Calculated properties

The reaction [C6H6N]* + Ru(tmm)(CO)3 → [C6H6N]Ru(tmm)(CO)2* + CO (Ru(tmm)(CO)3 = tricarbonyl(trimethylenemethane)ruthenium) at a full inhibitor layer of aniline (bound by aniline → C6H6N* + H*; 1.4 per nm²), less one molecule per cell, on dehydrated surface of amorphous SiO$_{2}$ bearing strained, exposed Si centers and 1.4 free OH groups per square nanometer (A = 1.45 nm² per cell) was studied in optB88-vdW//r²SCAN+rVV10 (remark: not checked against measurements; an unconfirmed saddle; one patch of a glass that a learned potential made; the slab has a lower form), where its transition-state energy relative to the separated reactants equals 1.23 eV and its activation barrier relative to the adsorbed state equals 2.07 eV.